two-atom system of uncharged Mg and Y in free space, lowest electronic state found, interaction energy divided by the bare nuclear Coulomb repulsion
functional: scalar-relativistic r2SCAN
remark: not checked against measurements
screening function (3 Å apart): -0.000113

two-atom system of uncharged Ag and Cd in free space, lowest electronic state found, interaction energy divided by the bare nuclear Coulomb repulsion
functional: scalar-relativistic r2SCAN
remark: not checked against measurements
screening function (0.8 Å apart): 0.0154
screening function (0.9 Å apart): 0.0108
screening function (1 Å apart): 0.00778
screening function (1.1 Å apart): 0.00559
screening function (1.2 Å apart): 0.00405
screening function (1.3 Å apart): 0.00290

an isolated pair of neutral Kr and Os atoms, lowest electronic state found, the interaction energy over the bare nuclei's repulsion
functional: scalar-relativistic r2SCAN
remark: not checked against measurements; lacks spin-orbit coupling, which matters here
screening function (1.8 Å apart): 0.000332
screening function (2 Å apart): 0.000170
screening function (2.2 Å apart): 8.61e-05
screening function (2.4 Å apart): 4.04e-05
screening function (2.6 Å apart): 1.78e-05
screening function (2.8 Å apart): 6.64e-06

two-atom system of uncharged F and Sb in free space, lowest electronic state found, interaction energy divided by the bare nuclear Coulomb repulsion
functional: scalar-relativistic r2SCAN
remark: not checked against measurements
screening function (0.2 Å apart): 0.255
screening function (0.25 Å apart): 0.196
screening function (0.3 Å apart): 0.155
screening function (0.35 Å apart): 0.126
screening function (0.4 Å apart): 0.104
screening function (0.45 Å apart): 0.0849

two-atom system of uncharged As and Ru in free space, lowest electronic state found, interaction energy divided by the bare nuclear Coulomb repulsion
functional: scalar-relativistic r2SCAN
remark: not checked against measurements
screening function (0.3 Å apart): 0.130
screening function (0.35 Å apart): 0.101
screening function (0.4 Å apart): 0.0807
screening function (0.45 Å apart): 0.0658
screening function (0.5 Å apart): 0.0525
screening function (0.6 Å apart): 0.0333

an isolated pair of neutral Cl and Sr atoms, lowest electronic state found, the interaction energy over the bare nuclei's repulsion
functional: scalar-relativistic r2SCAN
remark: not checked against measurements
screening function (0.5 Å apart): 0.0665
screening function (0.6 Å apart): 0.0456
screening function (0.7 Å apart): 0.0333
screening function (0.8 Å apart): 0.0251
screening function (0.9 Å apart): 0.0188
screening function (1 Å apart): 0.0139

two-atom system of uncharged Ga and Rh in free space, lowest electronic state found, interaction energy divided by the bare nuclear Coulomb repulsion
functional: scalar-relativistic r2SCAN
remark: not checked against measurements
screening function (1.3 Å apart): 0.00225
screening function (1.4 Å apart): 0.00142
screening function (1.5 Å apart): 0.000834
screening function (1.6 Å apart): 0.000432
screening function (1.8 Å apart): -3e-05
screening function (2 Å apart): -0.000227

two-atom system of uncharged Be and Mn in free space, lowest electronic state found, interaction energy divided by the bare nuclear Coulomb repulsion
functional: scalar-relativistic r2SCAN
remark: not checked against measurements
screening function (0.1 Å apart): 0.509
screening function (0.125 Å apart): 0.447
screening function (0.15 Å apart): 0.395
screening function (0.2 Å apart): 0.309
screening function (0.25 Å apart): 0.240
screening function (0.3 Å apart): 0.188

two-atom system of uncharged Mn and Se in free space, lowest electronic state found, interaction energy divided by the bare nuclear Coulomb repulsion
functional: scalar-relativistic r2SCAN
remark: not checked against measurements
screening function (1.2 Å apart): 0.00413
screening function (1.3 Å apart): 0.00275
screening function (1.4 Å apart): 0.00175
screening function (1.5 Å apart): 0.00102
screening function (1.6 Å apart): 0.000482
screening function (1.8 Å apart): -0.000180

two-atom system of uncharged Ni and Y in free space, lowest electronic state found, interaction energy divided by the bare nuclear Coulomb repulsion
functional: scalar-relativistic r2SCAN
remark: not checked against measurements
screening function (1.2 Å apart): 0.00278
screening function (1.3 Å apart): 0.00172
screening function (1.4 Å apart): 0.00100
screening function (1.5 Å apart): 0.000515
screening function (1.6 Å apart): 0.000183
screening function (1.8 Å apart): -0.000187

an isolated pair of neutral Ti and Pt atoms, lowest electronic state found, the interaction energy over the bare nuclei's repulsion
functional: scalar-relativistic r2SCAN
remark: not checked against measurements; r2SCAN's free Ti atom has a configuration that isn't the lowest in CCSD(T); lacks spin-orbit coupling, which matters here
screening function (1.6 Å apart): 0.000129
screening function (1.8 Å apart): -0.000227
screening function (2 Å apart): -0.000379

two-atom system of uncharged Mg and Mn in free space, lowest electronic state found, interaction energy divided by the bare nuclear Coulomb repulsion
functional: scalar-relativistic r2SCAN
remark: not checked against measurements
screening function (2.8 Å apart): -8.49e-06
screening function (3 Å apart): -9.14e-05

two-atom system of uncharged Co and Cd in free space, lowest electronic state found, interaction energy divided by the bare nuclear Coulomb repulsion
functional: scalar-relativistic r2SCAN
remark: not checked against measurements
screening function (0.3 Å apart): 0.132
screening function (0.35 Å apart): 0.104
screening function (0.4 Å apart): 0.0825
screening function (0.45 Å apart): 0.0668
screening function (0.5 Å apart): 0.0542
screening function (0.6 Å apart): 0.0342

two-atom system of uncharged Zr and Ru in free space, lowest electronic state found, interaction energy divided by the bare nuclear Coulomb repulsion
functional: scalar-relativistic r2SCAN
remark: not checked against measurements; r2SCAN's free Zr atom has a configuration that isn't the lowest in CCSD(T)
screening function (1 Å apart): 0.00702
screening function (1.1 Å apart): 0.00453
screening function (1.2 Å apart): 0.00286
screening function (1.3 Å apart): 0.00171
screening function (1.4 Å apart): 0.000923
screening function (1.5 Å apart): 0.000388

two-atom system of uncharged Be and Au in free space, lowest electronic state found, interaction energy divided by the bare nuclear Coulomb repulsion
functional: scalar-relativistic r2SCAN
remark: not checked against measurements
screening function (0.45 Å apart): 0.0694
screening function (0.5 Å apart): 0.0566
screening function (0.6 Å apart): 0.0388
screening function (0.7 Å apart): 0.0272
screening function (0.8 Å apart): 0.0190
screening function (0.9 Å apart): 0.0130

two-atom system of uncharged Fe and Ni in free space, lowest electronic state found, interaction energy divided by the bare nuclear Coulomb repulsion
functional: scalar-relativistic r2SCAN
remark: not checked against measurements
screening function (1.2 Å apart): 0.00260
screening function (1.3 Å apart): 0.00160
screening function (1.4 Å apart): 0.000905
screening function (1.5 Å apart): 0.000429
screening function (1.6 Å apart): 0.000106
screening function (1.8 Å apart): -0.000245